Computed values

Ba3In2As4 in Pnnm by r²SCAN+rVV10 -> nearest-neighbour bond length d(In–As) 2.67 angstrom, nearest-neighbour bond length d(Ba–As) 3.24 angstrom
La2Ni3ZnGa4 in P-4m2 by DFT-r2SCAN -> nearest-neighbour bond length d(Ni–Ga) 2.42 angstrom, nearest-neighbour bond length d(Zn–Ga) 2.50 angstrom, nearest-neighbour bond length d(La–Ga) 3.22 angstrom
Tl2InVF6 in P-1 by r²SCAN+U -> nearest-neighbour bond length d(V–F) 1.92 angstrom, nearest-neighbour bond length d(In–F) 2.66 angstrom, nearest-neighbour bond length d(Tl–F) 2.68 angstrom
ZrTi2Ni3PdAs4 in Pm by DFT-r2SCAN -> nearest-neighbour bond length d(Ni–As) 2.33 angstrom, nearest-neighbour bond length d(Pd–As) 2.43 angstrom, nearest-neighbour bond length d(Ti–As) 2.49 angstrom, nearest-neighbour bond length d(Zr–As) 2.71 angstrom
potassium hexabromostannate(IV) in P4/mnc by r²SCAN+rVV10 -> nearest-neighbour bond length d(Sn–Br) 2.61 angstrom, nearest-neighbour bond length d(K–Br) 3.41 angstrom
Rb2NbF7 in C2/c by DFT-r2SCAN -> nearest-neighbour bond length d(Nb–F) 1.94 angstrom, nearest-neighbour bond length d(Rb–F) 2.73 angstrom
Sr2Sn3Ge in Imm2 by DFT-r2SCAN -> nearest-neighbour bond length d(Sn–Ge) 2.72 angstrom, first-neighbor distance r(Sn–Sn) 2.84 angstrom, nearest-neighbour bond length d(Sr–Ge) 3.48 angstrom
PtVSe4 in Cm by r²SCAN+rVV10 -> nearest-neighbour bond length d(V–Se) 2.37 angstrom, nearest-neighbour bond length d(Pt–Se) 2.49 angstrom
ScCrNi4 in F-43m by DFT-r2SCAN -> first-neighbor distance r(Ni–Ni) 2.37 angstrom, nearest-neighbour bond length d(Cr–Ni) 2.79 angstrom, nearest-neighbour bond length d(Sc–Ni) 2.79 angstrom
pyrochlore Cu2Hg2SF6 by DFT-r2SCAN -> nearest-neighbour bond length d(Cu–F) 2.03 angstrom, nearest-neighbour bond length d(Hg–S) 2.33 angstrom
C22H16O in P-1 by r²SCAN+rVV10 -> nearest-neighbour bond length d(C–H) 1.08 angstrom, nearest-neighbour bond length d(C–O) 1.23 angstrom, first-neighbor distance r(C–C) 1.36 angstrom
Nb3SeI4Cl3 in P3m1 by r²SCAN+rVV10 -> nearest-neighbour bond length d(Nb–Cl) 2.43 angstrom, nearest-neighbour bond length d(Nb–Se) 2.52 angstrom, nearest-neighbour bond length d(Nb–I) 2.88 angstrom
C14H12N2O4Pb in P-1 by r²SCAN+rVV10 -> nearest-neighbour bond length d(N–H) 1.01 angstrom, nearest-neighbour bond length d(H–C) 1.08 angstrom, nearest-neighbour bond length d(C–O) 1.25 angstrom, nearest-neighbour bond length d(N–C) 1.38 angstrom, first-neighbor distance r(C–C) 1.39 angstrom, nearest-neighbour bond length d(Pb–O) 2.44 angstrom
Tl5TaSe6 in C2/m by r²SCAN+rVV10 -> nearest-neighbour bond length d(Ta–Se) 2.57 angstrom, nearest-neighbour bond length d(Tl–Se) 2.95 angstrom
C24H24Cu2N6O12 in P-1 by r²SCAN+rVV10 -> nearest-neighbour bond length d(H–O) 0.99 angstrom, nearest-neighbour bond length d(H–C) 1.08 angstrom, nearest-neighbour bond length d(N–O) 1.24 angstrom, nearest-neighbour bond length d(C–O) 1.25 angstrom, nearest-neighbour bond length d(N–C) 1.33 angstrom, nearest-neighbour bond length d(Cu–O) 1.94 angstrom
YInSe2 in R3m by r²SCAN+rVV10 -> nearest-neighbour bond length d(Y–Se) 2.85 angstrom, nearest-neighbour bond length d(In–Se) 3.23 angstrom
Na3Nd2PmTe6 in C2/m by r²SCAN+rVV10 -> nearest-neighbour bond length d(Pm–Te) 3.16 angstrom, nearest-neighbour bond length d(Nd–Te) 3.17 angstrom, nearest-neighbour bond length d(Na–Te) 3.22 angstrom
Ba3CeV2O9 in C2 by r²SCAN+U -> nearest-neighbour bond length d(V–O) 1.80 angstrom, nearest-neighbour bond length d(Ce–O) 2.19 angstrom, nearest-neighbour bond length d(Ba–O) 2.76 angstrom
Ba4Se2IBr in P2/m by r²SCAN+rVV10 -> nearest-neighbour bond length d(Ba–Se) 3.20 angstrom, nearest-neighbour bond length d(Ba–Br) 3.43 angstrom, nearest-neighbour bond length d(Ba–I) 3.48 angstrom
FrBrCl3 in P1 by r²SCAN+rVV10 -> first-neighbor distance r(Cl–Cl) 2.08 angstrom, nearest-neighbour bond length d(Br–Cl) 2.36 angstrom, nearest-neighbour bond length d(Fr–Cl) 3.50 angstrom
Ti2RhAuAl2 in P-6m2 by DFT-r2SCAN -> nearest-neighbour bond length d(Au–Al) 2.55 angstrom, nearest-neighbour bond length d(Rh–Al) 2.55 angstrom, first-neighbor distance r(Ti–Ti) 2.56 angstrom
TaCr3Pt12 in P4/mmm by DFT-r2SCAN -> nearest-neighbour bond length d(Cr–Pt) 2.72 angstrom, first-neighbor distance r(Pt–Pt) 2.75 angstrom, nearest-neighbour bond length d(Ta–Pt) 2.76 angstrom
Tl3Pb2SbS6 in C2/m by r²SCAN+rVV10 -> nearest-neighbour bond length d(Sb–S) 2.53 angstrom, nearest-neighbour bond length d(Pb–S) 2.92 angstrom, nearest-neighbour bond length d(Tl–S) 3.04 angstrom
EuPaO4 in R-3m by DFT-r2SCAN -> nearest-neighbour bond length d(Pa–O) 2.17 angstrom, nearest-neighbour bond length d(Eu–O) 2.42 angstrom